crystal; symmetry; case; method; remark; result
rock-salt MgO; Fm3̄m, #225; vacancy-assisted diffusion of substitutional Zn on Mg sites, doubly negative; DFT (r2SCAN); 1 of the search's elastic bands or relaxations gave no result, which could hide a lower path; "barrier to long-range migration in three dimensions 2.01 eV; highest saddle-point energy for solute jumps 1.13 eV"
monoclinic ZrO₂; -; vacancy-assisted diffusion of substitutional Y on Zr sites, net charge -5; RPA+ on HSE06's orbitals; "The guest and the vacancy have formal charges of one sign, so they may repel, and be kept together only by the definition; this method missed its lab check"; migration energy E_m parallel to [0 0 1] 2.47 eV
tetragonal SnO; P4/nmm, #129; Clᵢ migration, singly positive; hybrid DFT (HSE06); -; E_mig within the (0 0 1) plane 1.21 eV
BAs; -; Ti migration by the interstitial mechanism, zinc-blende, charge +1, unpaired electrons: 3; RPA+ on HSE06's orbitals; "If the spin changes on the way, to 1 unpaired electrons, the barrier in r2SCAN could be as low as 2.75 eV; If the spin changes on the way, to 1 unpaired electrons, the barrier in HSE06 could be as low as 2.76 eV; this method missed its lab check"; E_mig for diffusion in three dimensions 3.37 eV
ZnS; -; Al migration by the vacancy mechanism, zinc-blende, on Zn's site, paired with a vacancy of Zn, charge -1; CCSD(T) embedded in RPA+; this method missed its lab check; E_mig for diffusion in three dimensions 1.48 eV
ZnSe; -; Ti migration by the interstitial mechanism, zinc-blende, charge +1, unpaired electrons: 3; hybrid DFT (HSE06); "The search reached its limit of time before it had tried every likely hop, so a lower path is likelier than usual; If the spin changes on the way, to 1 unpaired electrons, the barrier in r2SCAN could be as low as 1.28 eV; In earlier runs, with structures that HSE06 relaxed itself, its barrier was 1.68 eV, so r2SCAN's may not suit this or the later methods; this method missed its lab check"; E_mig for diffusion in three dimensions 1.50 eV
ZnO; -; Zn migration by the vacancy mechanism, wurtzite, charge -2; CCSD(T) embedded in RPA+; not checked against measurements; single-hop diffusion barrier at the second-shortest hop distance of 3.24 Å 1.11 eV
TaB₂; I4₁/amd, #141; Bᵢ migration, path: the easiest; r2SCAN on a learned potential's paths; -; E_mig 0.30 eV
cubic BaSnO₃; -; O vacancy hopping, ion charge: -2, path: the easiest; r2SCAN on a learned potential's paths; -; E_mig 0.91 eV
garnet Y₃Al₅O₁₂; Ia3̄d, #230; Znᵢ migration, doubly positive; hybrid DFT (HSE06); -; barrier to long-range migration in three dimensions 0.83 eV
rutile TiO₂; -; Fᵢ migration, singly negative; hybrid DFT (HSE06); "In r2SCAN a form with the displaced host atom further from the guest, or the host further rearranged, lies up to 0.2 eV below the lowest compact form; this method missed its lab check"; migration energy E_m parallel to [0 0 1] 0.29 eV
bixbyite Sc₂O₃; -; vacancy-assisted diffusion of substitutional N on O sites, singly negative; hybrid DFT (HSE06); this method missed its lab check; E_mig for diffusion in three dimensions 2.95 eV
bixbyite Y₂O₃; -; Mgᵢ migration, doubly positive; hybrid DFT (HSE06); this method missed its lab check; E_mig for diffusion in three dimensions 1.10 eV
D022 VPd₃; I4/mmm, #139; Pd vacancy hopping, path: the easiest; r2SCAN on a learned potential's paths; -; E_mig 1.15 eV
β-Si₃N₄; -; Caᵢ migration, doubly positive; RPA+ on r2SCAN's orbitals; this method missed its lab check; migration energy E_m parallel to [0 0 1] 0.15 eV
zinc-blende GaP; -; Asᵢ migration, singly positive; hybrid DFT (HSE06); -; E_mig for diffusion in three dimensions 0.89 eV
GeO2; -; W migration by the interstitial mechanism, rutile, charge +6; hybrid DFT (HSE06); "r2SCAN's barrier changed by -0.87 eV from the smaller supercell to the larger, so it may not be converged in the cell's size; In r2SCAN a form with the displaced host atom further from the guest, or the host further rearranged, lies up to 0.9 eV below the lowest compact form; this method missed its lab check"; migration energy E_m parallel to [0 0 1] 1.82 eV
zinc-blende ZnTe; F4̄3m, #216; Arᵢ migration, net charge 0; hybrid DFT (HSE06); -; barrier to long-range migration in three dimensions 0.91 eV
monoclinic HfO₂; P2₁/c, #14; vacancy-assisted diffusion of substitutional Ta on Hf sites, triply negative; DFT (r2SCAN); -; "E_mig along [0 0 1] 3.43 eV; highest saddle-point energy for solute jumps 3.43 eV; E_m in the (1 0 0) plane (upper bound) 3.69 eV; upper bound on the 3D migration barrier 4.37 eV"
Lu2Sn2O7; Fd-3m; O migration by the vacancy mechanism, charge: -2, path: the easiest; HSE06 on a learned potential's paths; -; E_mig 0.73 eV
zircon-type ZrSiO₄; I4₁/amd, #141; Gaᵢ migration, singly positive; DFT (r2SCAN); -; "E_mig along [0 0 1] 0.13 eV; upper bound on the 3D migration barrier 2.00 eV"
SiO2; -; Na migration by the interstitial mechanism, α-quartz, charge +1; CCSD(T) embedded in RPA+; this method missed its lab check; migration energy E_m parallel to [0 0 1] 0.12 eV
Zn8Se7S; F-43m; Zn migration by the interstitial mechanism, charge: 2, path: the easiest; HSE06 on a learned potential's paths; -; E_mig 0.66 eV
GaAs; -; N migration by the interstitial mechanism, zinc-blende, charge -1; CCSD(T) embedded in RPA+; "The program warned of gap_may_close; The region's orbitals weren't clearly set apart from the rest in both structures, so the two regions may not be alike"; E_mig for diffusion in three dimensions 1.65 eV